[r²SCAN+rVV10] amorphous InGaZnO4 surface model (OH coverage = 6.9 nm⁻²), band of the Ga-O stretch of OH bonded to Ga (the higher in wavenumber of 2 such; one mode per cell) at the reacting site before the step O-H* + SiMe3(NMe2) → O-SiMe3* + HNMe2, slab model with a cell area of 1.2 nm² (remark: one small patch, and a learned potential made the glass): mean length of the stretching bonds = 1.789 Å, Cartesian force constant between the bond's two atoms (along the bond) = 19.8 eV/Å²
[r2SCAN] a-InZnO (In:Zn = 5:1), O atom (bonded to 3 In; 3.81 Å from the defect) at interstitial H (charge +1; as a hydroxyl; nearest metals Zn at 2.3 Å, In at 2.4 Å, In at 2.4 Å, In at 2.6 Å and In at 3.7 Å) (remark: such values missed their lab check; a learned potential made the glass): quadrupole coupling C_Q of ¹⁷O = 5.81 MHz, field-gradient asymmetry η = 0.55